{"compound": "atomic Cl adsorbed on hydroxylated wurtzite ZnO(0001), with 5.6 bridging OH per nm²", "system": "coverage 0.92 per nm²", "method": "r2SCAN+rVV10", "remark": "the program warned about an electronic state; a self-trapped state could be lower; the gap nearly closes, so it's sensitive to the cell and method; the slab has an unscreened polarization field; a bond of the surface opens", "Bader charge on the adsorbate (net, positive for electron loss) [e]": -0.73, "ΔE_vac on adsorption [eV]": 1.13, "unsigned net spin moment of the adsorbate by Hirshfeld population analysis [Bohr magnetons]": 0.00}
{"compound": "gas-phase ion-pair formation e⁻ + GaHMeCl → GaHCl⁺ + CH3⁻ + e⁻", "method": "CCSD(T)//ωB97X-D3(BJ)", "remark": "not checked against measurements", "thermochemical onset at 0 K [eV]": 10.71}
{"compound": "dimerized (100) face of Si0.5Ge0.5 (2×1 reconstruction, every dimer atom singly H-terminated)", "system": "reaction Ge-H* + Si2H6 → Ge-SiH3* + SiH4, 1.22 nm² cell", "method": "optB88-vdW//r2SCAN+rVV10", "remark": "not checked against measurements; one random arrangement of the alloy", "E(adsorbed products) − E(separated reactants) [eV]": -0.73, "reaction energy from the separated reactants to the separated products [eV]": -0.49, "desorption energy of the gaseous by-product [eV]": 0.23}
{"compound": "hydrogen interstitial (H_i) in a-In-Ga-Zn-O with In:Ga:Zn = 2:1:3", "system": "mean over 3 sites with 3 Zn around the site, Fermi level at the conduction band minimum, against ½H2", "method": "HSE06", "remark": "a learned potential made the glass; not checked against measurements", "formation energy E_f of the -1 charge state (-1 state restricted to the hydride) [eV]": 1.20}
{"compound": "silicon atom replacing selenium in a free-standing InSe monolayer", "method": "dielectric-dependent range-separated hybrid r2SCAN", "remark": "the defect holds the carrier little better than the perfect sheet does; such values missed their lab check", "double donor level (+/2+) above Ev [eV]": 0.34, "double donor level (+/2+) below Ec [eV]": 2.84, "defect level ε(+2/+1) with respect to the vacuum level [eV]": -6.60}
{"compound": "pristine Si–O bond near the a-SiO2/a-InGaZnO4 interface (structural model 2)", "system": "0.8 Å into the amorphous SiO2 from interface 2, total charge 0, reaction: Si-O + H2O → Si-OH + H-O", "method": "r2SCAN", "remark": "one path at one site in one model; an end point may not be fully relaxed; the path dips below its end; not checked against measurements", "energy of the final state relative to the initial state [eV]": 0.92}
{"compound": "the gas-phase dissociative electron attachment e⁻ + YF → Y + F⁻", "method": "ωB97M-V//ωB97X-D3(BJ)", "remark": "not checked against measurements; an atom's spin-orbit lowering may be too small", "thermochemical onset at 0 K [eV]": 3.53}
{"compound": "hydrogen-passivated silicon (001) 2×1 surface at −3.0% strain parallel to the surface", "system": "reaction H* + H* → H2(g) (recombinative desorption) with one atom from each of two neighbouring top atoms that aren't dimerised (SiH-H and SiH-H), 2.22 nm² cell", "method": "transition-state theory on HSE06-D3(BJ)//r2SCAN+rVV10", "remark": "r2SCAN+rVV10 missed its lab check on barriers; a lower path may exist", "log10 of the rate coefficient for crossing the barrier, in s⁻¹, at 400 °C": -5.6, "log10 of the rate coefficient for crossing the barrier, in s⁻¹, at 600 °C": -1.2, "log10 of the rate coefficient for crossing the barrier, in s⁻¹, at 800 °C": 1.6, "log10 of the rate coefficient for crossing the barrier, in s⁻¹, at 1000 °C": 3.5}
{"compound": "the reaction AlH2* + NiCl2* → AlH2Cl* + NiCl* on Al/Ni-terminated NiAl(110)", "method": "optB88-vdW//rev-vdW-DF2", "remark": "the same calculation in rev-vdW-DF2 missed its lab check; the saddle is only one stage's, and another may be higher; DFT didn't follow the whole path", "activation energy relative to the separately adsorbed reactants [eV]": 0.15}
{"compound": "hexagonal ZrP", "space_group": "P63/mmc", "system": "r2SCAN structure", "method": "LAK + Boltzmann transport with a constant relaxation time", "remark": "the same calculation in r2SCAN missed its lab check on Hall coefficients for a constant mean free path", "weak-field ordinary Hall coefficient at 295 K with the magnetic field along the a axis [×10⁻¹⁰ m³/C]": -16.3, "RH (ordinary, B → 0, B ∥ c, T = 295 K, negative if electron-like) [×10⁻¹⁰ m³/C]": -4.73, "orientationally averaged weak-field ordinary Hall coefficient at 295 K [×10⁻¹⁰ m³/C]": -12.4}
{"compound": "N2O adsorbed on the clean TiN(100) surface", "system": "coverage 0.86 per nm², intact", "method": "r2SCAN+rVV10", "remark": "at best metastable, as a reacted form is lower in r2SCAN+rVV10", "minimum N-Ti distance between adsorbate N and surface Ti [Å]": 1.94, "minimum O-Ti distance between adsorbate O and surface Ti [Å]": 2.14, "largest N-O bond length change upon adsorption [Å]": 0.140, "maximum change in N–N bond length upon adsorption [Å]": 0.079}
{"compound": "AlN (wurtzite), Sc content 50% of all cation sites, adjacent basal planes filled in turn by Sc", "system": "stress-free, Al24Sc24N48 cell", "method": "r2SCAN", "a-axis lattice parameter [Å]": 3.305, "unit-cell edge c [Å]": 5.219}
{"compound": "La7Pt3", "space_group": "P63mc", "system": "r2SCAN structure", "method": "r2SCAN+SOC", "ρ₀λ product along a (constant mean free path approximation) [×10⁻¹⁶ Ω m²]": 46.8, "ρ₀λ product along c (constant mean free path approximation) [×10⁻¹⁶ Ω m²]": 28.0, "ρλ product (constant mean free path, from the direction-averaged conductivity) [×10⁻¹⁶ Ω m²]": 38.2}
{"compound": "non-crystalline In–Ga–Zn oxide with [In]:[Ga]:[Zn] = 1:3:2", "system": "In atom (bonded to 5 O; 2.78 Å from the defect) at interstitial H (charge -1; as a hydroxyl; nearest metals Zn at 2.2 Å, Ga at 2.5 Å, Ga at 2.7 Å, In at 2.8 Å and Ga at 3.0 Å)", "method": "r2SCAN", "remark": "such values missed their lab check, which had only other elements; a learned potential made the glass; it may ionize in a larger cell; metals trap two of the electrons, and in HSE06 such forms are almost never as stable as charge +1; includes a lasting rearrangement of the glass", "¹¹⁵In NMR quadrupolar coupling parameter C_Q [MHz]": 196, "quadrupole asymmetry parameter η": 0.53}
{"compound": "amorphous In-Ga oxide (In:Ga = 1:2)", "system": "O atom (bonded to 3 Ga; 3.21 Å from the defect) at interstitial H (charge -1; as a hydroxyl; nearest metals Ga at 2.5 Å, In at 2.6 Å, Ga at 2.6 Å, In at 2.8 Å and Ga at 2.9 Å)", "method": "LAK on r2SCAN geometries", "remark": "such values missed their lab check; a learned potential made the glass; metals trap two of the electrons, and in HSE06 such forms are almost never as stable as charge +1; includes a lasting rearrangement of the glass", "¹⁷O quadrupole coupling constant (C_Q) [MHz]": 3.35}
{"compound": "an isolated pair of neutral Cl and Tl atoms", "system": "lowest electronic state found, relative to the separate atoms", "method": "scalar-relativistic MP2", "remark": "not checked against measurements; lacks spin-orbit coupling, which matters here", "pair interaction energy at an interatomic distance of 1 Å [eV]": 156.7, "pair interaction energy at an interatomic distance of 1.1 Å [eV]": 102.0, "pair interaction energy at an interatomic distance of 1.2 Å [eV]": 67.17, "pair interaction energy at an interatomic distance of 1.3 Å [eV]": 44.05, "pair interaction energy at an interatomic distance of 1.4 Å [eV]": 28.36, "pair interaction energy at an interatomic distance of 1.5 Å [eV]": 17.59}
{"compound": "adsorbed CH3CO2H on the bare (10-10) facet of GaN", "system": "coverage 1.01 per nm², intact", "method": "r2SCAN+rVV10", "remark": "at best metastable, as a reacted form is lower in r2SCAN+rVV10", "surface deformation energy [eV]": 0.56, "adsorbate preparation energy [eV]": 2.63, "interaction energy between the distorted adsorbate and distorted surface [eV]": -4.82, "adsorption energy contribution from nonlocal vdW correlation [eV]": -0.34}
{"compound": "180-degree domain wall lying in (010) in ferroelectric Pca21 HfO2", "system": "with the tetragonal pattern reversed and the polar layers in register, which is locally Pbca, strained across the polar axis by 0% along a and +3% along b", "method": "HSE06 on r2SCAN+rVV10 geometries", "remark": "not checked against measurements", "calculated bandgap (of a single domain, on the supercell's k-mesh) [eV]": 6.04, "calculated bandgap (with the walls, on the supercell's k-mesh) [eV]": 5.91, "upward shift of the valence band top from its single-domain position [eV]": 0.00, "change in conduction band minimum from the single-domain value [eV]": -0.14}
{"compound": "gadolinium-doped Hf0.5Zr0.5O2 in the polar Pca2_1 phase, Gd on 12.5% of cation sites with compensating V_O on 3.12% of O sites", "system": "(001) film at +2% biaxial strain, one quasi-random Hf14Zr14Gd4O62 cell", "method": "r2SCAN+rVV10", "theoretical density [g/cm3]": 7.918, "effective polar phonon frequency [cm⁻¹]": 271}
{"compound": "amorphous In-Ga-Zn oxide (In:Ga:Zn = 1:3:6)", "system": "O atom (bonded to 1 Ga and 3 Zn at 1.86 to 2.03 Å), defect-free, quenched sample 2", "method": "LAK on r2SCAN geometries", "remark": "such values missed their lab check; a learned potential made the glass", "¹⁷O quadrupole coupling constant (C_Q) [MHz]": -1.62}
{"compound": "amorphous In-Zn-O with In:Zn = 1:1", "system": "H atom (neighbours Zn at 1.59 Å (which has 3 O), Zn at 1.78 Å (3 O); nearest O at 2.58 and 2.63 Å) at an O vacancy holding one H (charge -1; as H on metal; the missing O was bonded to 2 In and 1 Zn; nearest metals In at 1.6 Å, In at 1.8 Å, Zn at 2.3 Å, In at 3.2 Å and In at 3.3 Å)", "method": "r2SCAN", "remark": "such values missed their lab check, which had only other elements; a learned potential made the glass; the structure isn't a minimum in HSE06; it may ionize in a larger cell; metals trap two of the electrons, and in HSE06 such forms are almost never as stable as charge +1", "C_Q(²H) [MHz]": 0.053, "quadrupole asymmetry parameter η": 0.59}
{"compound": "reaction of Si(OH)3(OB(OH)2) with H3PO4 in water to give Si(OH)3(OP(O)(OH)2) and B(OH)3", "system": "undissociated molecules at 1 mol/L in pure water, no explicit solvent", "method": "PBE0-D3(BJ)/SMD//B3LYP-D4", "remark": "checked against only a few measurements", "ΔrG(25 °C) [kJ mol⁻¹]": -4.5}
{"compound": "antiparallel bilayer of PtS2 on GaS sliding from AbbA BaC to AbbA CbA stacking", "system": "sites lettered from the bottom, anions in capitals, strained to a common lattice", "method": "rev-vdW-DF2", "remark": "not checked against measurements", "lattice constant a [Å]": 3.573, "change in electrostatic potential difference across the slab (vacuum above minus vacuum below) [mV]": -110.0, "switchable 2D polarization (half the absolute change in out-of-plane dipole moment per unit area) [pC/m]": 0.487}
{"compound": "non-crystalline In–Ga–Zn oxide with [In]:[Ga]:[Zn] = 10:1:1", "system": "In atom (bonded to 4 O; 3.94 Å from the defect) at an O vacancy (charge +2; the missing O was bonded to 3 In and 1 Zn; nearest metals Zn at 2.1 Å, In at 2.2 Å, In at 2.3 Å, In at 2.3 Å and Ga at 3.4 Å)", "method": "LAK on r2SCAN geometries", "remark": "such values missed their lab check, which had only other elements; a learned potential made the glass", "¹¹⁵In NMR quadrupolar coupling parameter C_Q [MHz]": -302}